## trigonal WNbSe3Te (P3m1, no. 156), neutral vacancy on the Te sublattice (site 2 of 2), 48-atom cell
rVV10 results
DOS within ~0.4 eV of EF: 0.463 states/eV per atom

## hexagonal InZr4C2Se (P-6m2, no. 187)
r²SCAN results
DOS within ~0.4 eV of EF: 0.234 states/eV per atom

## hexagonal Cr6ZrGe6 (P6/mmm, no. 191)
HSE results
DOS within ~0.4 eV of EF: 0.465 states/eV per atom

## SnSi5 (Cmc21), neutral Li interstitial, 36-atom cell
LDA results
DOS within ~0.4 eV of EF: 0.175 states/eV per atom